Computed values

With PBEsol on r2SCAN+rVV10 geometries, we obtain for a slab model of the tetragonal Hf$_{0.5}$Zr$_{0.5}$O$_2$ (112) surface (P42/nmc, free-standing, 8 cation layers) (indexed on a 3.6 × 3.6 × 5.2 Å cell, Hf and Zr in alternate planes, with 1 × (O added as a peroxide) on each face per 37 Å² cell) (remark: not checked against measurements) a surface energy (mean of both faces, relative to the crystal and free O2 at 0 K) of 1.3 J/m2, an energy relative to the bulk monoclinic (P21/c) phase and free O2 at 0 K of 492.6 meV per cation, an energy of the crystal that it was cut from relative to the bulk monoclinic (P21/c) phase of 106.6 meV per cation and a magnitude of the difference between its faces' vacuum levels of 0.00 eV.
With PBEsol on r2SCAN+rVV10 geometries, we obtain for an unsupported 7-cation-layer HfO$_2$ (101) slab cleaved from the monoclinic P21/c phase (bare) (remark: not checked against measurements) a surface energy (mean of both faces) of 1.8 J/m2, an energy relative to the bulk monoclinic (P21/c) phase of 640.8 meV per cation and a magnitude of the difference between its faces' vacuum levels of 0.00 eV.